First-principles data

With SCAN+rVV10, we obtain for ordered GaP0.2As0.2Sb0.6 (R3m) (remark: doubtful: it includes the strain energy of another functional's geometry) an E_f of -0.18 eV/atom.